DFT results

1. O vacancy with 2 N in place of 2 O beside it near the interface of Al2O3 on Al0.25Ga0.75N(0001), 0.8 Å into the amorphous Al2O3 from interface 1, the Ga face, (0001), of Al0.25Ga0.75N against Al2O3: TASK (remark: one site in one model; shallow levels aren't counted) equilibrium charge state with E_F = E_VBM of Al0.25Ga0.75N 1 e, stable defect charge state at E_F = E_C of Al0.25Ga0.75N -2 e
2. Si on Ga's site with added H near the interface of Si3N4 on the polar faces of Al0.25Ga0.75N, 3.2 Å into the Al0.25Ga0.75N from interface 1, the metal face, (0001), of Al0.25Ga0.75N against Si3N4: r2SCAN (remark: one site in one model; shallow levels aren't counted; the passivant doesn't stay bonded at the defect; its depth differs with its charge) equilibrium charge state with E_F = E_VBM of Al0.25Ga0.75N 2 e, stable defect charge state at E_F = E_C of Al0.25Ga0.75N 0.00 e
3. O vacancy near the SiO2/polar-Al0.25Ga0.75N interfaces, 4.1 Å into the amorphous SiO2 from interface 2, the N face, (000-1), of Al0.25Ga0.75N against SiO2, at a site bonded to 2 Si: HISS (remark: one site in one model; shallow levels aren't counted) equilibrium charge state with E_F = E_VBM of Al0.25Ga0.75N 2 e, stable defect charge state at E_F = E_C of Al0.25Ga0.75N 0.00 e